Calculated properties

At the level of a collision-limit estimate on CCSD(T)//PBE0-D3(BJ), the gas-phase reaction Cu(nacnac)(PH3) → Cu(nacnac) + PH3 (nacnac: N,N'-dimethyl-2,4-pentanediiminato) (remark: not checked against measurements) shows a log10 of an upper bound on the high-pressure rate constant in s⁻¹ at 200 °C of 6.3, a log10 of an upper bound on the high-pressure rate constant in s⁻¹ at 300 °C of 8.3 and a log10 of an upper bound on the high-pressure rate constant in s⁻¹ at 400 °C of 9.6.
At the level of a collision-limit estimate on ωB97M-V//PBE0-D3(BJ), the gas-phase reaction CuCp(PF3) → CuCp + PF3 (remark: not checked against measurements; unsure, as CCSD(T) disagrees) shows a log10 of an upper bound on the high-pressure rate constant in s⁻¹ at 200 °C of -0.1, a log10 of an upper bound on the high-pressure rate constant in s⁻¹ at 300 °C of 3.2 and a log10 of an upper bound on the high-pressure rate constant in s⁻¹ at 400 °C of 5.5.